Calculated properties

Crystal & System & Functional & Remark & Transition level above valence band of 4H-SiC (+2/0) [eV] \\
\hline
interstitial carbon close to the interface of nitridated SiO2 on the polar faces of 4H-SiC & 2.2 Å into the amorphous SiO2 from interface 2, the C face, (000-1), of 4H-SiC against nitrided SiO2, bonded to 1 O + 1 Si at charge +2, bonded to 1 O + 2 Si at charge -2 & TASK & one site in one model; includes a wider rearrangement of the stack; not converged with the cell's size; the same calculation in HSE06 missed its lab check & 0.76 \\